Calculated properties

1. zinc-blende indium phosphide, indium-site iridium (IrIn): r2SCAN+rVV10 d_min(Ir–P), q = -1 2.28 Å, displacement of Ir from the lattice site in charge state -1 0.12 Å